DFT results

[EAM (force field)] omega-phase Zr: lowest optical phonon at the zone centre (negative if imaginary) = -63.99 cm⁻¹
[SevenNet-l3i5 (machine-learned potential)] tetragonal intermetallic Hf5Cd (space group P4/mmm, tetragonal): volume = 22.3 Å³ per atom
[vdW-DF-C09] orthorhombic ordered Mo1.5W0.5IrCu (space group C222, orthorhombic): density of states within about 0.4 eV of the Fermi level = 0.955 states/eV per atom
[MACE-MPA-0 (machine-learned potential)] tetragonal ordered FeNi2Mg0.5Hg0.5N (space group I4/mmm, tetragonal): formation energy = -0.07 eV per atom
[HSE] trigonal rubidium lithium iridium iodide Rb2LiIrI6 (space group P-3m1, trigonal), at a pressure of 2 GPa: theoretical band gap = 2.39 eV
[r²SCAN+rVV10] K2NaLiZn2O4 (space group Cm): volume = 13.9 Å³ per atom
[GGA-PBEsol] LuNi2P2 (space group P-3m1): resistivity at 300 K = 20.8 μΩ cm
[LDA] cubic magnesium tantalum carbide MgTa3C (space group Pm-3m, cubic): formation energy = 0.01 eV per atom
[HSE] tetragonal hafnium tantalum tungsten silicide Hf2TaWSi2 (space group P-4m2, tetragonal) (remark: doubtful: the cell and its end members may not have kept one structure): energy of mixing from HfTaSi and HfWSi in the P4/nmm structure = -34.56 meV/atom
[WC] triclinic RbPCl3F (space group P1, triclinic), fixed RbAsCl3F cell: theoretical band gap = 3.66 eV
[HSE] HfPdCuIn (space group F-43m), +1.5% biaxial strain in the (110) plane: lowest optical phonon at the zone centre (negative if imaginary) = 99.30 cm⁻¹
[LC-ωPBE] orthorhombic ordered Mg0.2Hg0.8Se0.2Te0.8 (space group Imm2, orthorhombic), at a pressure of 2 GPa: theoretical band gap = 4.80 eV